DFT results

With MACE-MPA-0 (machine-learned potential), we obtain for InGa<sub>4</sub>PSb<sub>4</sub> (I-4, #82) a single-crystal elastic constant C44 of 36.04 GPa, a Poisson's ratio (Voigt–Reuss–Hill average) of 0.279, a Vickers hardness H<sub>V</sub> from an empirical formula of 3.869 GPa, a longitudinal wave speed c<sub>L</sub> in a polycrystal of 3.978 km/s, a v<sub>t</sub> (polycrystal) of 2.204 km/s and a θ<sub>D</sub> from the mean sound velocity of 238.8 K.
With PET-OMat-S (machine-learned potential), we obtain for SrRuFeP2 (I-4m2) a single-crystal elastic constant C44 of 33.34 GPa, a Poisson's ratio (Voigt–Reuss–Hill average) of 0.262, a longitudinal wave speed c<sub>L</sub> in a polycrystal of 4.954 km/s, a v<sub>t</sub> (polycrystal) of 2.812 km/s and a θ<sub>D</sub> from the mean sound velocity of 357.1 K.
With SevenNet-l3i5 (machine-learned potential), we obtain for Ti<sub>3</sub>Fe<sub>4</sub>In (P4/mmm, #123) a single-crystal elastic constant C44 of 50.81 GPa, a Poisson's ratio (Voigt–Reuss–Hill average) of 0.363, a longitudinal wave speed c<sub>L</sub> in a polycrystal of 6.019 km/s, a v<sub>t</sub> (polycrystal) of 2.792 km/s and a θ<sub>D</sub> from the mean sound velocity of 393.4 K.
Calculations on Fr<sub>3</sub>HI<sub>2</sub> (P-3m1, #164) with PET-MAD-S 1.6+D3(BJ) (machine-learned potential) yield a single-crystal elastic constant C44 of 5.42 GPa, a Poisson's ratio (Voigt–Reuss–Hill average) of 0.262, a longitudinal wave speed c<sub>L</sub> in a polycrystal of 1.625 km/s, a v<sub>t</sub> (polycrystal) of 0.924 km/s and a θ<sub>D</sub> from the mean sound velocity of 83.56 K.
Calculations on TlCuSe (P63/mmc) with WC (remark: doubtful: differences from other cells or methods may come from unequal k-meshes, smearings or other settings) yield a single-crystal elastic constant C44 of 19.20 GPa.
With PET-OMAD-S (machine-learned potential), we obtain for Ag9Cu (P4/m) a single-crystal elastic constant C44 of 54.44 GPa, a Poisson's ratio (Voigt–Reuss–Hill average) of 0.351, a longitudinal wave speed c<sub>L</sub> in a polycrystal of 3.990 km/s, a v<sub>t</sub> (polycrystal) of 1.910 km/s and a θ<sub>D</sub> from the mean sound velocity of 253.2 K.
With SevenNet-l3i5 (machine-learned potential), we obtain for YAgO<sub>2</sub> (R-3m, #166) a single-crystal elastic constant C44 of 10.02 GPa and a Poisson's ratio (Voigt–Reuss–Hill average) of 0.376.
With EAM (force field), we obtain for Co4Pd4Pt5 (I4/m) a single-crystal elastic constant C44 of 99.24 GPa, a Poisson's ratio (Voigt–Reuss–Hill average) of 0.370, a longitudinal wave speed c<sub>L</sub> in a polycrystal of 4.744 km/s, a v<sub>t</sub> (polycrystal) of 2.156 km/s and a θ<sub>D</sub> from the mean sound velocity of 302.7 K.
With SevenNet-l3i5 (machine-learned potential), we obtain for Ca<sub>2</sub>MgAuN (P4/mmm, #123) (on the lattice of Ca2MgZnN) a single-crystal elastic constant C44 of 33.60 GPa, a Poisson's ratio (Voigt–Reuss–Hill average) of 0.270, a longitudinal wave speed c<sub>L</sub> in a polycrystal of 4.405 km/s, a v<sub>t</sub> (polycrystal) of 2.472 km/s and a θ<sub>D</sub> from the mean sound velocity of 300.3 K.
Calculations on Sc<sub>4</sub>Pt<sub>2</sub>PdLi (R-3m, #166) with PET-OMat-S (machine-learned potential) yield a single-crystal elastic constant C44 of 27.72 GPa, a Poisson's ratio (Voigt–Reuss–Hill average) of 0.347, a longitudinal wave speed c<sub>L</sub> in a polycrystal of 4.346 km/s, a v<sub>t</sub> (polycrystal) of 2.103 km/s and a θ<sub>D</sub> from the mean sound velocity of 267.9 K.
Calculations on BaAgPb6 (P4/mmm) with PET-MAD-S 1.6 (machine-learned potential) yield a single-crystal elastic constant C44 of 0.87 GPa, a Poisson's ratio (Voigt–Reuss–Hill average) of 0.450, a longitudinal wave speed c<sub>L</sub> in a polycrystal of 2.203 km/s, a v<sub>t</sub> (polycrystal) of 0.667 km/s and a θ<sub>D</sub> from the mean sound velocity of 69.85 K.
Calculations on MnCo<sub>7</sub> (P-6m2, #187) with MACE-MPA-0 (machine-learned potential) yield a single-crystal elastic constant C44 of 70.01 GPa, a Poisson's ratio (Voigt–Reuss–Hill average) of 0.276, a longitudinal wave speed c<sub>L</sub> in a polycrystal of 5.507 km/s, a v<sub>t</sub> (polycrystal) of 3.062 km/s and a θ<sub>D</sub> from the mean sound velocity of 456.8 K.
With PET-OMat-S+D3(BJ) (machine-learned potential), we obtain for Ti2PtNiSi2 (R3m) a single-crystal elastic constant C44 of 83.14 GPa, a Poisson's ratio (Voigt–Reuss–Hill average) of 0.287, a longitudinal wave speed c<sub>L</sub> in a polycrystal of 6.219 km/s, a v<sub>t</sub> (polycrystal) of 3.398 km/s and a θ<sub>D</sub> from the mean sound velocity of 454.5 K.
Calculations on Hg<sub>3</sub>Al<sub>2</sub>Se<sub>6</sub> (R3, #146) with MACE-MPA-0 (machine-learned potential) yield a single-crystal elastic constant C44 of 13.47 GPa, a Poisson's ratio (Voigt–Reuss–Hill average) of 0.293, a longitudinal wave speed c<sub>L</sub> in a polycrystal of 2.807 km/s, a v<sub>t</sub> (polycrystal) of 1.520 km/s and a θ<sub>D</sub> from the mean sound velocity of 164.4 K.
With DFT (PBEsol), we obtain for L12 Cu<sub>3</sub>Al a single-crystal elastic constant C44 of 96.22 GPa, a Poisson's ratio (Voigt–Reuss–Hill average) of 0.342, a longitudinal wave speed c<sub>L</sub> in a polycrystal of 5.422 km/s, a v<sub>t</sub> (polycrystal) of 2.659 km/s and a θ<sub>D</sub> from the mean sound velocity of 388.2 K.
With SevenNet-0 (machine-learned potential), we obtain for BaNiO2 (P3_121) a single-crystal elastic constant C44 of 35.86 GPa, a Poisson's ratio (Voigt–Reuss–Hill average) of 0.346, a longitudinal wave speed c<sub>L</sub> in a polycrystal of 4.612 km/s, a v<sub>t</sub> (polycrystal) of 2.235 km/s and a θ<sub>D</sub> from the mean sound velocity of 289.4 K.
With PET-OMat-S (machine-learned potential), we obtain for In2Ga2Al3As7 (R3m) a single-crystal elastic constant C44 of 29.47 GPa, a Poisson's ratio (Voigt–Reuss–Hill average) of 0.261, a Vickers hardness H<sub>V</sub> from an empirical formula of 5.005 GPa, a longitudinal wave speed c<sub>L</sub> in a polycrystal of 4.735 km/s, a v<sub>t</sub> (polycrystal) of 2.692 km/s and a θ<sub>D</sub> from the mean sound velocity of 303.6 K.
Calculations on Pt<sub>3</sub>Cu<sub>2</sub> (R-3m, #166) with PET-OMAD-S (machine-learned potential) yield a single-crystal elastic constant C44 of 50.56 GPa, a Poisson's ratio (Voigt–Reuss–Hill average) of 0.342, a longitudinal wave speed c<sub>L</sub> in a polycrystal of 4.332 km/s, a v<sub>t</sub> (polycrystal) of 2.123 km/s and a θ<sub>D</sub> from the mean sound velocity of 296.6 K.
With MACE-MPA-0 (machine-learned potential), we obtain for Nb<sub>4</sub>ZnC<sub>2</sub>As (P-6m2, #187) a single-crystal elastic constant C44 of 104.7 GPa, a Poisson's ratio (Voigt–Reuss–Hill average) of 0.291, a longitudinal wave speed c<sub>L</sub> in a polycrystal of 6.137 km/s, a v<sub>t</sub> (polycrystal) of 3.331 km/s and a θ<sub>D</sub> from the mean sound velocity of 451.3 K.
Calculations on CoAgSn<sub>2</sub> (P-3m1, #164) with PET-OMat-S (machine-learned potential) yield a single-crystal elastic constant C44 of 33.40 GPa, a Poisson's ratio (Voigt–Reuss–Hill average) of 0.346, a longitudinal wave speed c<sub>L</sub> in a polycrystal of 3.686 km/s, a v<sub>t</sub> (polycrystal) of 1.790 km/s and a θ<sub>D</sub> from the mean sound velocity of 219.4 K.
Calculations on Pt<sub>2</sub>Cu<sub>3</sub> (R-3m, #166) with PET-OMat-S (machine-learned potential) yield a single-crystal elastic constant C44 of 48.90 GPa, a Poisson's ratio (Voigt–Reuss–Hill average) of 0.333, a longitudinal wave speed c<sub>L</sub> in a polycrystal of 4.374 km/s, a v<sub>t</sub> (polycrystal) of 2.189 km/s and a θ<sub>D</sub> from the mean sound velocity of 306.2 K.
Calculations on Ga<sub>4</sub>AlN<sub>2</sub>P<sub>3</sub> (R3m, #160) with PET-OMat-S (machine-learned potential) yield a single-crystal elastic constant C44 of 49.48 GPa, a Poisson's ratio (Voigt–Reuss–Hill average) of 0.263, a Vickers hardness H<sub>V</sub> from an empirical formula of 8.183 GPa, a longitudinal wave speed c<sub>L</sub> in a polycrystal of 6.313 km/s, a v<sub>t</sub> (polycrystal) of 3.583 km/s and a θ<sub>D</sub> from the mean sound velocity of 463.2 K.
With DFT (PBEsol), we obtain for Y2AuCu (Fm-3m) a single-crystal elastic constant C44 of 39.00 GPa, a Poisson's ratio (Voigt–Reuss–Hill average) of 0.322, a longitudinal wave speed c<sub>L</sub> in a polycrystal of 3.999 km/s, a v<sub>t</sub> (polycrystal) of 2.050 km/s and a θ<sub>D</sub> from the mean sound velocity of 246.5 K.
With MACE-MPA-0 (machine-learned potential), we obtain for WOs<sub>2</sub>Ga (P4/mmm, #123) a single-crystal elastic constant C44 of 148.1 GPa, a Poisson's ratio (Voigt–Reuss–Hill average) of 0.324, a longitudinal wave speed c<sub>L</sub> in a polycrystal of 5.191 km/s, a v<sub>t</sub> (polycrystal) of 2.651 km/s and a θ<sub>D</sub> from the mean sound velocity of 362.8 K.
Calculations on Co<sub>15</sub>AgSn<sub>4</sub> (P4/mmm, #123) with DFT (r2SCAN) (remark: doubtful) yield a single-crystal elastic constant C44 of 98.89 GPa, a Poisson's ratio (Voigt–Reuss–Hill average) of 0.319, a longitudinal wave speed c<sub>L</sub> in a polycrystal of 4.868 km/s, a v<sub>t</sub> (polycrystal) of 2.510 km/s and a θ<sub>D</sub> from the mean sound velocity of 354.2 K.
Calculations on RbAgF6 (R-3) with DFT (PBEsol) yield a single-crystal elastic constant C44 of 4.27 GPa, a Poisson's ratio (Voigt–Reuss–Hill average) of 0.301, a longitudinal wave speed c<sub>L</sub> in a polycrystal of 2.468 km/s, a v<sub>t</sub> (polycrystal) of 1.318 km/s and a θ<sub>D</sub> from the mean sound velocity of 174.7 K.
With MACE-MPA-0 (machine-learned potential), we obtain for Mo8Cr (I4/mmm) a single-crystal elastic constant C44 of 85.66 GPa, a Poisson's ratio (Voigt–Reuss–Hill average) of 0.337, a longitudinal wave speed c<sub>L</sub> in a polycrystal of 6.727 km/s, a v<sub>t</sub> (polycrystal) of 3.339 km/s and a θ<sub>D</sub> from the mean sound velocity of 449.3 K.
With PET-MAD-S 1.6 (machine-learned potential), we obtain for Li2TlGaSe4 (I-42m) a single-crystal elastic constant C44 of 20.66 GPa, a Poisson's ratio (Voigt–Reuss–Hill average) of 0.292, a longitudinal wave speed c<sub>L</sub> in a polycrystal of 3.487 km/s, a v<sub>t</sub> (polycrystal) of 1.888 km/s and a θ<sub>D</sub> from the mean sound velocity of 214.5 K.
With DFT (PBEsol), we obtain for CsGeSb (P6<sub>3</sub>mc, #186) a single-crystal elastic constant C44 of 17.92 GPa, a Poisson's ratio (Voigt–Reuss–Hill average) of 0.259, a longitudinal wave speed c<sub>L</sub> in a polycrystal of 3.083 km/s, a v<sub>t</sub> (polycrystal) of 1.759 km/s and a θ<sub>D</sub> from the mean sound velocity of 177.4 K.
With MACE-MPA-0 (machine-learned potential), we obtain for CsScS2 (P63/mmc) (on the lattice of CsTmS2) a single-crystal elastic constant C44 of 17.94 GPa, a Poisson's ratio (Voigt–Reuss–Hill average) of 0.221, a longitudinal wave speed c<sub>L</sub> in a polycrystal of 4.137 km/s, a v<sub>t</sub> (polycrystal) of 2.477 km/s and a θ<sub>D</sub> from the mean sound velocity of 267.0 K.
With SevenNet-0 (machine-learned potential), we obtain for CaLaFe<sub>4</sub>Ge<sub>4</sub> (P4/mmm, #123) a single-crystal elastic constant C44 of 25.47 GPa, a Poisson's ratio (Voigt–Reuss–Hill average) of 0.292, a longitudinal wave speed c<sub>L</sub> in a polycrystal of 3.437 km/s, a v<sub>t</sub> (polycrystal) of 1.862 km/s and a θ<sub>D</sub> from the mean sound velocity of 238.1 K.
With SevenNet-l3i5 (machine-learned potential), we obtain for Y<sub>2</sub>CoPt<sub>3</sub>Si<sub>4</sub> (P-4m2, #115) a single-crystal elastic constant C44 of 43.47 GPa, a Poisson's ratio (Voigt–Reuss–Hill average) of 0.384, a longitudinal wave speed c<sub>L</sub> in a polycrystal of 4.669 km/s, a v<sub>t</sub> (polycrystal) of 2.026 km/s and a θ<sub>D</sub> from the mean sound velocity of 266.3 K.